## SrCu₄Ag₈ (I4/mmm, tetragonal)
DFT (r2SCAN) results
mean Bader charge (Sr): 1.41 e
mean Bader charge (Cu): -0.01 e
mean Bader charge (Ag): -0.17 e

## Sr₂AuIn (P2₁/m, monoclinic)
DFT (r2SCAN) results
mean Bader charge (Sr): 1.33 e
mean Bader charge (Au): -1.55 e
mean Bader charge (In): -1.10 e

## La₄Rh₂Ir (Fdd2, orthorhombic)
DFT (r2SCAN) results
mean Bader charge (La): 1.25 e
mean Bader charge (Rh): -1.64 e
mean Bader charge (Ir): -1.71 e

## Ba₂SrB₆O₁₂ (R3̄c, rhombohedral)
DFT (r2SCAN) results
mean Bader charge (Ba): 1.69 e
mean Bader charge (Sr): 1.68 e
mean Bader charge (B): 2.41 e
mean Bader charge (O): -1.63 e